Compound, Space group, System, Method, Remark, Result, experimental value
CdHgTe2, R3m, +4.5% axial strain in the [0001] direction, PET-OMat-S (machine-learned potential), -, "energy relative to the unstrained cell 11.06 meV/atom; uniaxial stress, positive in tension 2.172 GPa", -
TiSi3O8, C2/m, on the lattice of TiGe3O8, PBE0, -, theoretical smallest direct gap 4.051 eV, -
ScGaAlN3, I4mm, -, revPBE, -, hole mass (harmonic mean over directions) 0.333 m_e, -
PbSrTi2O6, P4mm, with the lattice vectors of BaSrTi2O6, PBE+U, -, theoretical smallest direct gap 2.875 eV, -
Rb3Sb2Cl9, P321, -, PBEsol, -, hole mass (harmonic mean over directions) 0.813 m_e, -
MgSn5O6, Cm, -, SevenNet-l3i5+D3(BJ) (machine-learned potential), without LO-TO splitting, highest zone-center phonon 518 cm⁻¹, -
NbSiCSn, P3m1, -, MACE-MPA-0 (machine-learned potential), without LO-TO splitting, highest zone-center phonon 738 cm⁻¹, -
Rb3Ge3Br2ClI6, Cm, -0.75% (001) biaxial strain, PBEsol, -, volume 36.6 Å³ per atom, -
Hf3GeO8, Pmm2, -, PBE, -, electron effective mass 0.46 electron masses, -
WMoRu6, P-6m2, -, MACE-MPA-0 (machine-learned potential), -, formation energy -0.07 eV per atom, -
15R-ZnS, R3m, -, PBE+D3, -, theoretical band gap 2.39 eV, ZnS (β (cubic)): band gap 3.6 eV (direct)
MoReSTe3, P3m1, -, r²SCAN+rVV10, -, density of states within about 0.2 eV of the Fermi level 0.457 states/eV per atom, -
LiCrTe2, P-3m1, -, HSE03, -, theoretical band gap 0.00 eV, -
ZrMoTe8, P422, -, r2SCAN, -, density of states within about 0.2 eV of the Fermi level 0.265 states/eV per atom, -
alpha-LiAlO2, -, external pressure of 12 GPa, HSE06@PBE, -, theoretical band gap 8.82 eV, -
In8TeSeS6, Cm, -0.5% (010) biaxial strain, r2SCAN, -, hole mass (harmonic mean over directions) 0.854 m_e, -